Computed values

compound & space group & system & theory & result \\
\hline
SrCaHgP$_2$ & Cmc2$_1$, no. 36 & - & DFT (PBEsol) & wavenumber of the lowest-lying optical phonon at the Brillouin zone centre (negative if imaginary) 55.43 1/cm; lattice thermal conductivity at 300 K, averaged over x, y and z 1.821 W/(m·K); κ$_l$,avg (300 K, no isotope scattering) 1.828 W/(m·K) \\
β-cristobalite SiO2 & I-42d & - & DFT (PBEsol) & wavenumber of the lowest-lying optical phonon at the Brillouin zone centre (negative if imaginary) 130.7 1/cm \\
CN & Pnnm, no. 58 & under biaxial strain of -1.5% in the (010) plane & PET-OMat-S (machine-learned potential) & wavenumber of the lowest-lying optical phonon at the Brillouin zone centre (negative if imaginary) 231.0 1/cm \\
Fr$_2$AgAsCl$_6$ & Fm$\bar{3}$m, no. 225 & under biaxial strain of +1.2% in the (001) plane & DFT (PBEsol) & wavenumber of the lowest-lying optical phonon at the Brillouin zone centre (negative if imaginary) 38.32 1/cm; average high-frequency dielectric constant 5.302; orientationally averaged refractive index in the long-wavelength limit 2.303; n$_e$ − n$_o$ 0.057 \\
Ta$_2$Se & P4/nmm, no. 129 & under biaxial strain of +3% in the (001) plane & rVV10 & wavenumber of the lowest-lying optical phonon at the Brillouin zone centre (negative if imaginary) 44.08 1/cm \\
ordered InSe$_{0.75}$S$_{0.25}$ & R3m, no. 160 & under biaxial strain of +1% in the (0001) plane & rVV10 & wavenumber of the lowest-lying optical phonon at the Brillouin zone centre (negative if imaginary) 20.27 1/cm \\
HgZn$_5$S$_3$Se$_3$ & P3m1, no. 156 & - & r2SCAN meta-GGA & wavenumber of the lowest-lying optical phonon at the Brillouin zone centre (negative if imaginary) 23.84 1/cm \\
MgTaI$_4$ & R$\bar{3}$m, no. 166 & - & r2SCAN+D3(BJ) & wavenumber of the lowest-lying optical phonon at the Brillouin zone centre (negative if imaginary) 17.42 1/cm \\
Cu2Ga2STe3 & C2 & +3.6% shear strain between [100] and [010] & r2SCAN meta-GGA & wavenumber of the lowest-lying optical phonon at the Brillouin zone centre (negative if imaginary) 63.26 1/cm \\
Mo3CuAl2 & P2/m & - & DFT (PBEsol) & wavenumber of the lowest-lying optical phonon at the Brillouin zone centre (negative if imaginary) 23.86 1/cm \\
Co$_2$PdSn$_4$ & R$\bar{3}$m, no. 166 & - & DFT (PBEsol) & wavenumber of the lowest-lying optical phonon at the Brillouin zone centre (negative if imaginary) 93.01 1/cm \\
AgCuAsO4 & I-4 & +4.5% shear strain between [100] and [001] & HSE06 hybrid DFT & wavenumber of the lowest-lying optical phonon at the Brillouin zone centre (negative if imaginary) 65.47 1/cm \\